Simulation summary

With HSEsol, we obtain for tetragonal Ag2GaAlSe4 (I-4, #82) a magnetic moment of 0.00 μB per atom. With hybrid DFT (HSE06), we obtain for monoclinic CaAlCrO4 (P2_1/m, #11) a theoretical direct band gap of 4.45 eV. With r2SCAN+rVV10, we obtain for a trigonal LaCdAsSe(01-13) slab (P3m1, #156) a surface energy per unit area of 0.63 J/m². Calculations on orthorhombic Sc2Hf2ZrGe3 (Cmcm, #63) with DFT (r2SCAN) yield an average volume per atom of 19.2 Å³/atom. With DFT (r2SCAN), we obtain for the (001) surface of Rb2Pd3Se4 (Fmmm) a VBM depth below vacuum of 3.71 eV. With DFT (r2SCAN), we obtain for a monoclinic Li4BaSrCaSi2N6(001) slab (C2, #5) a surface energy per unit area of 0.86 J/m². With DFT (r2SCAN), we obtain for monoclinic LuInF6 (P2_1/m, #11) a G-modulus of 51 GPa and an E-modulus of 128 GPa. With a search for surface states (r2SCAN+rVV10), we obtain for orthorhombic BaIn2Te4 (Cccm, #66) (remark: may differ on a face or cut of like energy) a theoretical energy range of the band gap covered by surface states of 0.00 eV, a theoretical extension of filled surface states into the gap from the valence band edge of 0.00 eV and a theoretical extent of unoccupied surface states into the band gap of 0.00 eV.